Calculated properties

thermal atomic layer deposition of iridium on Ir(111) from alternating pulses of Ir(hfac)(CO)2 and H2O, doses: 10 Pa for 2 s then 100 Pa for 10 s, with 5 s purges, hfac: hexafluoroacetylacetonate by a mean-field microkinetic model on r²SCAN+rVV10//rev-vdW-DF2 (worse than guessing on published processes) (remark: this model missed its lab check; the model has no sink for the precursor's carbon, so any that stays limits growth) -> lowest temperature of the ALD window (scanned from 50 to 400 °C) 275 °C